r²SCAN predicts that LaMgCu2 (R-3m) has an atomic volume of 20.9 Å^3/atom.